DFT results

[DFT (PBEsol)] trigonal Rb4GaVF12 (space group No. 164), -3% [0001] uniaxial strain (remark: doubtful): mean electronic relative permittivity = 2.336